Calculated properties

a-InGaZnO (In:Ga:Zn = 4:1:1), In atom (with a share of the trapped electrons; neighbours O at 2.20, 2.21, 2.23 and 2.34 Å; nearest metal Ga at 2.82 Å; 4.95 Å from the defect) at an O vacancy holding one H (charge -1; as H on metal; the missing O was bonded to 2 In, 1 Ga and 1 Zn; nearest metals Zn at 2.0 Å, In at 2.2 Å, In at 2.3 Å, Ga at 2.5 Å and Ga at 3.3 Å) | r2SCAN (remark: such values missed their lab check, which had only other elements; a learned potential made the glass; it may ionize in a larger cell; metals trap two of the electrons, and in HSE06 such forms are almost never as stable as charge +1) | ¹¹⁵In quadrupolar coupling constant C_Q: 175 MHz | quadrupolar asymmetry: 0.65
a-InGaZnO (In:Ga:Zn = 1:3:2), In atom (bonded to 5 O and 1 H; to 6 O without the defect; 2.03 Å from the defect) at an O vacancy holding one H (charge +1; as H on metal; the missing O was bonded to 2 In, 1 Ga and 1 Zn; nearest metals In at 2.0 Å, Zn at 2.1 Å, In at 2.4 Å, Ga at 3.0 Å and Ga at 3.3 Å) | r2SCAN (remark: such values missed their lab check, which had only other elements; a learned potential made the glass) | ¹¹⁵In quadrupolar coupling constant C_Q: 149 MHz | quadrupolar asymmetry: 0.47
a-InGaZnO (In:Ga:Zn = 2:1:3), In atom (bonded to 6 O; 2.82 Å from the defect) at interstitial H (charge -1; as a hydroxyl; nearest metals Zn at 2.6 Å, Zn at 2.6 Å, In at 2.6 Å, In at 2.8 Å and In at 2.8 Å) | r2SCAN (remark: such values missed their lab check, which had only other elements; a learned potential made the glass; it may ionize in a larger cell; metals trap two of the electrons, and in HSE06 such forms are almost never as stable as charge +1; includes a lasting rearrangement of the glass) | ¹¹⁵In quadrupolar coupling constant C_Q: 208 MHz | quadrupolar asymmetry: 0.57
non-crystalline In-Ga oxide of metal composition In:Ga = 2:1, In atom (bonded to 6 O at 2.11 to 2.34 Å), defect-free, quenched sample 6 | LAK on r2SCAN geometries (remark: such values missed their lab check, which had only other elements; a learned potential made the glass) | ¹¹⁵In quadrupolar coupling constant C_Q: 122 MHz